| Compound | Space group | Case | Theory | Remark | Result |
|---|---|---|---|---|---|
| SrPb3V2O8 | #38 | - | r²SCAN | - | net magnetic moment μ 0.14 μB/atom |
| ZrSnTe3S | - | sheet | r²SCAN | doubtful | E_vac − E_F 5.33 eV |
| Ag3AuO6 | #1 | - | r²SCAN | - | harmonic mean of the directional hole effective masses 2.745 m₀; ΔE_mix vs. Fdd2 Ag2O3 and Fdd2 Au2O3 -9.363 meV per atom |
| K5AuBi2 | #166 | neutral vacancy on the K sublattice (next to 6 Bi and 8 K), 32 atoms/cell | r²SCAN | - | maximum site-projected spin moment 0.062 Bohr magnetons |
| Hf4ZrC5 | I4/m | - | MACE-MPA-0 (machine-learned potential) | - | lowest optical phonon frequency at Γ (imaginary shown as negative) 148.1 cm-1 |
| Nb4Co2Ag | #65 | - | HSE06 | - | bulk modulus K 203 GPa |
| Cs4Rb2SbBi | P-6m2 | Sr substituting for Cs (next to 1 Bi, 4 Cs, 3 Rb and 3 Sb), 1 in 16 | r²SCAN | - | substitution energy E_sub 0.28 eV |
| D022 TaAl3 | I4/mmm | As substituting for Al (site 2 of 2), 1 in 27 | PBEsol | - | average DOS within approximately ±0.4 eV of the Fermi level 0.268 states/eV per atom |
| Hg2NiTeO6 | #148 | neutral vacancy on the O sublattice, 40 atoms/cell | r²SCAN | not the ground state | mean radial shift ⟨Δr⟩ of the defect's first neighbours (negative if inward) 0.008 angstrom; maximum host-atom displacement 0.242 angstrom |
| CaCuO2 | #123 | Cl at the O position, substituted fraction x = 1/16 | HSE06 | doubtful: it includes the strain energy of another functional's geometry | substitution energy E_sub 1.75 eV |
| Li8O2BrCl3 | #38 | - | RPA@r2SCAN | - | ΔE_mix vs. I4/mmm Li4OBr2 and I4/mmm Li4OCl2 5.409 meV per atom |
| Sr2AgCu3As4 | #21 | Au at the Cu position (4-fold site), substituted fraction x = 1/9 | PBEsol | - | average DOS within approximately ±0.4 eV of the Fermi level 0.332 states/eV per atom |
| MnGa2O4 | C2/m | (010) surface, 4.5 Å film | r2SCAN+rVV10 | not the ground state | calculated E_g 0.76 eV |
| La2Au4Ag3 | - | (001) thin film, approximately 7 Å thick, indexed in the ordered unit cell, with Zn on the outermost Au sites | PBEsol | - | mean nearest-neighbor separation 2.820 angstrom; thickness between the outermost atoms 4.472 angstrom; substituent–host nearest-neighbor distance in the film 2.727 angstrom |
| hexagonal mercuric oxide | - | Co at the Hg position, 16.7% Co-doped | PBEsol+DMFT | - | maximum dynamically screened moment of a d shell in the paramagnetic state 2.867 Bohr magnetons; largest instantaneous d-shell magnetic moment 2.894 Bohr magnetons |
| BaSrTl2I6 | #146 | - | r²SCAN | - | mean atomic volume 50.3 A^3/atom |
| Li2TaNbO6 | Pmm2 | neutral O vacancy (next to 2 Li, 1 Nb and 1 Ta), 40-atom cell | HSE06 | - | calculated largest gap near E_F 2.854 eV; calculated energy gap between occupied and unoccupied states 0.293 eV; net magnetic moment of the simulation cell (spin only) 2 Bohr magnetons; maximum site-projected spin moment 0.680 Bohr magnetons |
| strontium hexafluorogermanate (11-20) | #166 | 3.6 Å thick layer | HSEsol | doubtful: it includes the strain energy of another functional's geometry | surface energy per unit area 0.24 J/m² |
| ZrTi3Te8 | - | neutral Te vacancy (next to 2 Ti and 1 Zr) in a sheet, 36-atom cell | r²SCAN | - | E_vac − E_F 4.83 eV |
| InBiO4 | #13 | Cl at the O position (next to 2 Bi and 1 In), substituted fraction x = 1/16 | r²SCAN | - | substitution energy E_sub 1.64 eV |
| V6RhGa | #200 | neutral vacancy on the Rh sublattice, 32 atoms/cell | PBEsol+DMFT | - | maximum dynamically screened moment of a d shell in the paramagnetic state 0.329 Bohr magnetons; largest instantaneous d-shell magnetic moment 1.941 Bohr magnetons |
| Nb2Te | #129 | neutral interstitial H, 24-site supercell, μ_Te at the Te-rich limit | SevenNet-l3i5 (machine-learned potential) | doubtful: it includes the strain energy of another functional's geometry | defect formation energy -0.30 eV |
| Cu2TlAlS4 | #82 | - | MACE-MPA-0+D3(BJ) (machine-learned potential) | - | ΔH_f -0.57 eV/atom |
| Zn3PBrI2 | #6 | Ga at the Zn position (site 3 of 3), substituted fraction x = 1/12 | RS-DDH | - | calculated largest gap near E_F 1.491 eV; calculated energy gap between occupied and unoccupied states 0.986 eV; net magnetic moment of the simulation cell (spin only) 1 Bohr magnetons; maximum site-projected spin moment 0.285 Bohr magnetons |